HSE06@PBE gives AlAsO4 [P3121, no. 152] (+0.8% strain applied along the [0001] axis) a calculated E_g^dir of 5.726 eV.